First-principles data

amorphous HfO2 with 6.7 OH per nm², reaction Si(nPr)Cl3 → Si(nPr)Cl2* + Cl* (Si(nPr)Cl3 = trichloro(propyl)silane), 1.19 nm² cell by HSE06-D3(BJ)//r2SCAN+rVV10 (remark: not checked against measurements; one patch of a glass that a learned potential made; other bonds change too) → reaction energy (from the separated reactants to the adsorbed products) -1.94 eV
pristine (100) surface of TiN, reaction [C4H9S]* + AlH3(NMe3) → H* + [C4H9S]AlH2(NMe3) (AlH3(NMe3) = trihydrido(trimethylamine)aluminium) at a full inhibitor layer of butanethiol (bound by BuSH → C4H9S* + ½ H2; 5.6 per nm²), supercell area of 1.78 nm² by r2SCAN+rVV10 (remark: not checked against measurements; other bonds change too; the reference layer relaxed to a lower form) → reaction energy (from the separated reactants to the adsorbed products) 0.71 eV, reaction energy (from the separated reactants to the separated products) 0.85 eV
clean Ru(0001) surface, reaction [C6H5S]* + Hf(NMe2)4 → NMe2* + [C6H5S]Hf(NMe2)3* (Hf(NMe2)4 = tetrakis(dimethylamido)hafnium) at a full inhibitor layer of benzenethiol (bound by PhSH → C6H5S* + ½ H2; 1.9 per nm²), supercell area of 1.57 nm² by rev-vdW-DF2//r2SCAN+rVV10 (remark: not checked against measurements) → reaction energy (from the separated reactants to the adsorbed products) 0.13 eV
amorphous SiO2 with 4.1 OH per 100 Å² of surface, reaction O-H* + Ta(NtBu)(NMe2)3 → O-Ta(NtBu)(NMe2)2* + HNMe2 (Ta(NtBu)(NMe2)3 = (tert-butylimido)tris(dimethylamido)tantalum) at a full inhibitor layer of (dimethylamino)trimethylsilane (bound by SiMe3(NMe2) + H* → SiC3H9* + C2H7N; 2.8 per nm²), less one molecule per cell,, supercell area of 1.45 nm² by HSE06-D3(BJ)//r2SCAN+rVV10 (remark: not checked against measurements; one patch of a glass that a learned potential made; the slab has a lower form) → reaction energy (from the separated reactants to the adsorbed products) -1.59 eV, reaction energy (from the separated reactants to the separated products) -0.95 eV
clean Cu(111) surface, reaction [C4H9S]* + TiI4 → I* + [C4H9S]TiI3 at a full inhibitor layer of butanethiol (bound by BuSH → C4H9S* + ½ H2; 6.1 per nm²), less one molecule per cell,, supercell area of 1.48 nm² by r2SCAN+rVV10 (remark: not checked against measurements) → reaction energy (from the separated reactants to the adsorbed products) -0.84 eV
bare W(110), reaction [C4H9S]* + SiH3(NSi2H6) → NSi2H6* + [C4H9S]SiH3 at a full inhibitor layer of butanethiol (bound by BuSH → C4H9S* + ½ H2; 6.1 per nm²), less one molecule per cell,, 1.48 nm² cell by rev-vdW-DF2//r2SCAN+rVV10 (remark: not checked against measurements; other bonds change too; the reference layer relaxed to a lower form) → reaction energy (from the separated reactants to the adsorbed products) -0.62 eV, reaction energy (from the separated reactants to the separated products) -1.25 eV